Simulation summary

C2LiO2 [C2/m] / r2SCAN meta-GGA / gap slope with pressure -25.9 meV/GPa / calculated gap slope with log volume 0.91 eV / calculated least direct gap slope with log volume 0.35 eV / hydrostatic bulk modulus 35.2 GPa
GaLa2Ni2 [C2/c] / r2SCAN meta-GGA / mean Bader basin volume (La) 22.6 Å³ / mean Bader basin volume (Ni) 17.9 Å³ / mean Bader basin volume (Ga) 21.3 Å³
O12P2STi2 [Cc] / r2SCAN meta-GGA / energy above hull 0.0 meV/atom / cohesive energy 5.65 eV/atom / density 2.77 g/cm³
CrGeLaO5 [Pbam] / r2SCAN+U / elastic constant (C44) 55.6 GPa / elastic constant (C55) 86.1 GPa / elastic constant (C66) 94.8 GPa